Q: What does DFT-r2SCAN give for NaAuIn2 in Cmcm?
A: The plasma frequency is 4.90 eV, the root mean square (RMS) electron velocity on the Fermi surface is 8.14 ×10⁵ m/s, the figure of merit ρ_0λ is 18.0 ×10⁻¹⁶ Ω m², the smallest principal plasma frequency is 3.73 eV, the maximum Drude plasma frequency is 5.42 eV and the ρ_0λ along the best axis is 15.2 ×10⁻¹⁶ Ω m².

Task: estimate the DFT-r2SCAN result for Ni3As2Se2 in C2/m.
Answer: plasma frequency 4.19 eV, root mean square (RMS) electron velocity on the Fermi surface 4.37 ×10⁵ m/s, figure of merit ρ_0λ 13.4 ×10⁻¹⁶ Ω m², smallest principal plasma frequency 3.14 eV, maximum Drude plasma frequency 4.86 eV and ρ_0λ along the best axis 10.4 ×10⁻¹⁶ Ω m²

Task: estimate the DFT-r2SCAN result for Ag2GaAl3 in P6_3/mmc.
Answer: plasma frequency 6.45 eV, root mean square (RMS) electron velocity on the Fermi surface 9.72 ×10⁵ m/s, figure of merit ρ_0λ 12.6 ×10⁻¹⁶ Ω m², smallest principal plasma frequency 4.63 eV, maximum Drude plasma frequency 7.19 eV and ρ_0λ along the best axis 10.6 ×10⁻¹⁶ Ω m²

Q: What does DFT-r2SCAN give for Au14InSb in Amm2?
A: The plasma frequency is 5.35 eV, the root mean square (RMS) electron velocity on the Fermi surface is 8.37 ×10⁵ m/s, the figure of merit ρ_0λ is 15.4 ×10⁻¹⁶ Ω m², the smallest principal plasma frequency is 4.70 eV, the maximum Drude plasma frequency is 5.77 eV and the ρ_0λ along the best axis is 13.4 ×10⁻¹⁶ Ω m².

Task: estimate the DFT-r2SCAN result for RhPd3Cu2 in P4/mmm.
Answer: plasma frequency 5.95 eV, root mean square (RMS) electron velocity on the Fermi surface 5.78 ×10⁵ m/s, figure of merit ρ_0λ 9.29 ×10⁻¹⁶ Ω m², smallest principal plasma frequency 5.38 eV, maximum Drude plasma frequency 6.22 eV and ρ_0λ along the best axis 8.00 ×10⁻¹⁶ Ω m²

Q: What does DFT-r2SCAN give for Zr5FePb3 in P6_3/mcm?
A: The plasma frequency is 2.75 eV, the root mean square (RMS) electron velocity on the Fermi surface is 3.18 ×10⁵ m/s, the figure of merit ρ_0λ is 22.6 ×10⁻¹⁶ Ω m², the smallest principal plasma frequency is 1.80 eV, the maximum Drude plasma frequency is 4.03 eV and the ρ_0λ along the best axis is 11.4 ×10⁻¹⁶ Ω m².

Task: estimate the DFT-r2SCAN result for FeRhPt2 in P4/mmm.
Answer: plasma frequency 5.76 eV, root mean square (RMS) electron velocity on the Fermi surface 5.33 ×10⁵ m/s, figure of merit ρ_0λ 8.66 ×10⁻¹⁶ Ω m², smallest principal plasma frequency 5.60 eV, maximum Drude plasma frequency 5.84 eV and ρ_0λ along the best axis 8.51 ×10⁻¹⁶ Ω m²

Q: What does DFT-r2SCAN give for LaRe4GeSi in Amm2?
A: The plasma frequency is 3.02 eV, the root mean square (RMS) electron velocity on the Fermi surface is 3.60 ×10⁵ m/s, the figure of merit ρ_0λ is 21.0 ×10⁻¹⁶ Ω m², the smallest principal plasma frequency is 1.74 eV, the maximum Drude plasma frequency is 3.80 eV and the ρ_0λ along the best axis is 13.6 ×10⁻¹⁶ Ω m².

Q: What does DFT-r2SCAN give for MgPd8Ga2 in C2/m?
A: The plasma frequency is 4.62 eV, the root mean square (RMS) electron velocity on the Fermi surface is 5.74 ×10⁵ m/s, the figure of merit ρ_0λ is 14.4 ×10⁻¹⁶ Ω m², the smallest principal plasma frequency is 4.18 eV, the maximum Drude plasma frequency is 5.11 eV and the ρ_0λ along the best axis is 12.4 ×10⁻¹⁶ Ω m².

Q: What does DFT-r2SCAN give for CaTiPd2 in P4/mmm?
A: The plasma frequency is 4.24 eV, the root mean square (RMS) electron velocity on the Fermi surface is 4.21 ×10⁵ m/s, the figure of merit ρ_0λ is 12.7 ×10⁻¹⁶ Ω m², the smallest principal plasma frequency is 3.08 eV, the maximum Drude plasma frequency is 4.71 eV and the ρ_0λ along the best axis is 11.0 ×10⁻¹⁶ Ω m².

Q: What does DFT-r2SCAN give for Mg2CoB6 in Pbam?
A: The plasma frequency is 2.32 eV, the root mean square (RMS) electron velocity on the Fermi surface is 3.13 ×10⁵ m/s, the figure of merit ρ_0λ is 32.6 ×10⁻¹⁶ Ω m², the smallest principal plasma frequency is 1.57 eV, the maximum Drude plasma frequency is 3.22 eV and the ρ_0λ along the best axis is 18.7 ×10⁻¹⁶ Ω m².

Q: What does DFT-r2SCAN give for NiAsSe in Pca21?
A: The plasma frequency is 3.83 eV, the root mean square (RMS) electron velocity on the Fermi surface is 4.24 ×10⁵ m/s, the figure of merit ρ_0λ is 15.0 ×10⁻¹⁶ Ω m², the smallest principal plasma frequency is 3.66 eV, the maximum Drude plasma frequency is 3.99 eV and the ρ_0λ along the best axis is 13.8 ×10⁻¹⁶ Ω m².

Q: What does DFT-r2SCAN give for Sc5Rh4Si6 in Immm?
A: The plasma frequency is 2.59 eV, the root mean square (RMS) electron velocity on the Fermi surface is 3.14 ×10⁵ m/s, the figure of merit ρ_0λ is 24.8 ×10⁻¹⁶ Ω m², the smallest principal plasma frequency is 1.48 eV, the maximum Drude plasma frequency is 3.64 eV and the ρ_0λ along the best axis is 13.2 ×10⁻¹⁶ Ω m².

Task: estimate the DFT-r2SCAN result for CrRhIr2 in Ama2.
Answer: plasma frequency 4.27 eV, root mean square (RMS) electron velocity on the Fermi surface 3.33 ×10⁵ m/s, figure of merit ρ_0λ 9.57 ×10⁻¹⁶ Ω m², smallest principal plasma frequency 3.12 eV, maximum Drude plasma frequency 4.75 eV and ρ_0λ along the best axis 7.93 ×10⁻¹⁶ Ω m²

Task: estimate the DFT-r2SCAN result for YVSn in P4/nmm.
Answer: plasma frequency 2.24 eV, root mean square (RMS) electron velocity on the Fermi surface 2.16 ×10⁵ m/s, figure of merit ρ_0λ 22.6 ×10⁻¹⁶ Ω m², smallest principal plasma frequency 2.18 eV, maximum Drude plasma frequency 2.35 eV and ρ_0λ along the best axis 22.0 ×10⁻¹⁶ Ω m²

Task: estimate the DFT-r2SCAN result for Ta3CoAl2C in Fd-3m.
Answer: plasma frequency 2.37 eV, root mean square (RMS) electron velocity on the Fermi surface 2.88 ×10⁵ m/s and figure of merit ρ_0λ 27.7 ×10⁻¹⁶ Ω m²